Computed values

scalar-relativistic r2SCAN gives the isolated neutral Br–Sr diatomic system (lowest electronic state found) an excitation energy from the lowest to the next electron configuration found at 0.35 Å of 0.78 eV, an excitation energy from the lowest to the next electron configuration found at 0.45 Å of 0.67 eV, an excitation energy from the lowest to the next electron configuration found at 0.5 Å of 0.98 eV, an excitation energy from the lowest to the next electron configuration found at 0.9 Å of 0.39 eV, an excitation energy from the lowest to the next electron configuration found at 1 Å of 0.51 eV and an excitation energy from the lowest to the next electron configuration found at 1.2 Å of 0.60 eV.